[DFT-PBE] Mg4SSeTe2 in P3m1: density = 3.269 g/cm³, mean distance to the nearest neighbour = 2.622 Å, lattice constant a = 4.366 Å, lattice constant c = 14.26 Å, mean distance from the Mg site to its 4 nearest neighbours = 2.679 Å
[optB86b-vdW] TiReTe4 in P-6m2, at 3 GPa: magnetic moment = 0.0 μB/atom
[MACE-MPA-0 (machine-learned potential)] TaWN2 in Pmm2, (010)-plane biaxial strain: +1% (remark: without LO-TO splitting): highest zone-center phonon = 506 cm-1
[PBE+D3(BJ)] GaVGe2 in R3m: density of states within about 0.2 eV of the Fermi level = 0.693 states/eV per atom, mean Fermi velocity = 4.367 10⁵ m/s
[DFT-PBEsol] Li7Sn2 in Cmmm: density of states within about 0.4 eV of the Fermi level = 0.170 states/eV per atom
[r2SCAN+rVV10] ScNiZn in Cmcm: density of states within about 0.2 eV of the Fermi level = 0.563 states/eV per atom
[DFT-PBE] Au2CuSn3 in C2/m, under uniaxial strain of +2% in the [010] direction (remark: doubtful): energy relative to the unstrained cell = 0.523 meV/atom
[DFT-PBE] YZr2Co9 in R3m: formation energy = -0.2 eV/atom